Task: estimate the r2SCAN+SOC result for HfNbW4Zr2Si8 (space group Pm) (remark: doubtful: it includes the strain energy of another functional's geometry).
Answer: enthalpy of mixing ΔH$_{mix}$ from the Pm end members HfW$_{2}$ZrSi$_{4}$ and NbW$_{2}$ZrSi$_{4}$ 1.432 meV per atom